DFT results

GaTa2 [I4/mmm]; r2SCAN; elastic constant C13: 119.8 GPa; elastic constant C33: 336.1 GPa; elastic constant C44: 100.4 GPa; Poisson's ratio (Hill average): 0.315
SnSbAs2 [R3m]; LDA; elastic constant C13: 26.90 GPa; elastic constant C33: 56.55 GPa; elastic constant C44: 2.01 GPa; Poisson's ratio (Hill average): 0.403
TiFeN [P4/nmm]; PBEsol; elastic constant C13: 156.6 GPa; elastic constant C33: 442.7 GPa; elastic constant C44: 136.7 GPa; largest spin moment on one atom: 1.950 μB; Poisson's ratio (Hill average): 0.221; longitudinal speed of sound in a polycrystal: 7.901 km/s
MgBa2S3 [P-3m1]; r2SCAN; elastic constant C13: 37.15 GPa; elastic constant C33: 92.86 GPa; elastic constant C44: 33.15 GPa; Poisson's ratio (Hill average): 0.326; longitudinal speed of sound in a polycrystal: 4.442 km/s; transverse speed of sound in a polycrystal: 2.259 km/s
Mn3ReHf2 [R-3m]; r2SCAN; elastic constant C13: 117.5 GPa; elastic constant C33: 326.6 GPa; elastic constant C44: 77.28 GPa; largest spin moment on one atom: 2.155 μB; Poisson's ratio (Hill average): 0.280; longitudinal speed of sound in a polycrystal: 4.828 km/s
lutetium orthoniobate [I4_1/amd]; r2SCAN; elastic constant C13: 89.97 GPa; elastic constant C33: 274.9 GPa; elastic constant C44: 23.78 GPa; Poisson's ratio (Hill average): 0.366; longitudinal speed of sound in a polycrystal: 5.566 km/s; transverse speed of sound in a polycrystal: 2.557 km/s
LaMn2SiGeC [P4mm]; PBEsol; elastic constant C13: 84.88 GPa; elastic constant C33: 260.7 GPa; elastic constant C44: 115.5 GPa; largest spin moment on one atom: 0.399 μB; Poisson's ratio (Hill average): 0.222; longitudinal speed of sound in a polycrystal: 6.716 km/s
Sc2MgO [R-3m]; HSE06; elastic constant C13: 33.52 GPa; elastic constant C33: 162.0 GPa; elastic constant C44: 35.47 GPa; Poisson's ratio (Hill average): 0.258; longitudinal speed of sound in a polycrystal: 6.801 km/s; transverse speed of sound in a polycrystal: 3.885 km/s
Rb3NbO4 [I-42m]; PBEsol; elastic constant C13: 27.44 GPa; elastic constant C33: 39.50 GPa; elastic constant C44: 11.13 GPa; Poisson's ratio (Hill average): 0.371; longitudinal speed of sound in a polycrystal: 3.476 km/s; transverse speed of sound in a polycrystal: 1.575 km/s
Cs2TeCl4I2 [I4/m]; PBEsol; elastic constant C13: 9.17 GPa; elastic constant C33: 12.02 GPa; elastic constant C44: 6.29 GPa; Poisson's ratio (Hill average): 0.299; longitudinal speed of sound in a polycrystal: 2.103 km/s; transverse speed of sound in a polycrystal: 1.126 km/s
Ba2SeH2 [I4/mmm]; PBEsol; elastic constant C13: 22.53 GPa; elastic constant C33: 61.58 GPa; elastic constant C44: 14.72 GPa; Poisson's ratio (Hill average): 0.290; longitudinal speed of sound in a polycrystal: 3.502 km/s; transverse speed of sound in a polycrystal: 1.904 km/s
HfNF [R-3m]; HSE06; elastic constant C13: 133.7 GPa; elastic constant C33: 226.2 GPa; elastic constant C44: 99.86 GPa; Poisson's ratio (Hill average): 0.345; longitudinal speed of sound in a polycrystal: 5.228 km/s; transverse speed of sound in a polycrystal: 2.544 km/s
MnScSi [P4/nmm]; r2SCAN; elastic constant C13: 64.34 GPa; elastic constant C33: 209.2 GPa; elastic constant C44: 77.28 GPa; largest spin moment on one atom: 2.598 μB; orbital moment of the most magnetic element: 0.014 μB; Poisson's ratio (Hill average): 0.229
Pd4Ru3Fe8Mn [P4mm]; PBEsol (remark: doubtful); elastic constant C13: 133.8 GPa; elastic constant C33: 304.6 GPa; elastic constant C44: 142.4 GPa; largest spin moment on one atom: 2.863 μB; Poisson's ratio (Hill average): 0.247; longitudinal speed of sound in a polycrystal: 5.810 km/s
Ac2SeTeH2 [P-3m1]; PBEsol; elastic constant C13: 41.40 GPa; elastic constant C33: 104.8 GPa; elastic constant C44: 48.41 GPa; Poisson's ratio (Hill average): 0.231; longitudinal speed of sound in a polycrystal: 3.913 km/s; transverse speed of sound in a polycrystal: 2.316 km/s
ordered Na0.5Li0.5VS2 [P-3m1]; r2SCAN; elastic constant C13: 33.37 GPa; elastic constant C33: 154.5 GPa; elastic constant C44: 50.19 GPa; Poisson's ratio (Hill average): 0.211; longitudinal speed of sound in a polycrystal: 6.801 km/s; transverse speed of sound in a polycrystal: 4.116 km/s
ordered In0.5Ga0.5BN2 [I-42m]; PBEsol; elastic constant C13: 167.5 GPa; elastic constant C33: 446.6 GPa; elastic constant C44: 157.7 GPa; Poisson's ratio (Hill average): 0.255; Vickers hardness (empirical estimate): 21.13 GPa; longitudinal speed of sound in a polycrystal: 8.453 km/s
NiMoNb2 [P4/mmm]; PBEsol; elastic constant C13: 144.5 GPa; elastic constant C33: 328.4 GPa; elastic constant C44: 50.01 GPa; Poisson's ratio (Hill average): 0.366; longitudinal speed of sound in a polycrystal: 5.679 km/s; transverse speed of sound in a polycrystal: 2.608 km/s
AlZnPSe [R3m]; PBEsol; elastic constant C13: 42.49 GPa; elastic constant C33: 143.1 GPa; elastic constant C44: 32.66 GPa; Poisson's ratio (Hill average): 0.288; longitudinal speed of sound in a polycrystal: 5.639 km/s; transverse speed of sound in a polycrystal: 3.077 km/s
InPd2Hf [P4/mmm]; HSE06; elastic constant C13: 90.14 GPa; elastic constant C33: 164.7 GPa; elastic constant C44: 31.33 GPa; Poisson's ratio (Hill average): 0.353; longitudinal speed of sound in a polycrystal: 3.928 km/s; transverse speed of sound in a polycrystal: 1.873 km/s
zirconium disulphide [P6_3mc]; LDA; elastic constant C13: 13.60 GPa; elastic constant C33: 48.65 GPa; elastic constant C44: 7.43 GPa; Poisson's ratio (Hill average): 0.272
URuAl5 [P4/mmm]; PBEsol (remark: not the ground state); elastic constant C13: 75.34 GPa; elastic constant C33: 212.5 GPa; elastic constant C44: 89.41 GPa; largest spin moment on one atom: 1.452 μB; Poisson's ratio (Hill average): 0.224; longitudinal speed of sound in a polycrystal: 5.834 km/s
AlCd2AuTe4 [I-42m]; PBEsol; elastic constant C13: 41.54 GPa; elastic constant C33: 61.82 GPa; elastic constant C44: 22.40 GPa; Poisson's ratio (Hill average): 0.346; longitudinal speed of sound in a polycrystal: 3.353 km/s; transverse speed of sound in a polycrystal: 1.627 km/s
ScSrS2 [R-3m]; HSE06; elastic constant C13: 51.74 GPa; elastic constant C33: 136.8 GPa; elastic constant C44: 65.91 GPa; Poisson's ratio (Hill average): 0.228; longitudinal speed of sound in a polycrystal: 6.171 km/s; transverse speed of sound in a polycrystal: 3.663 km/s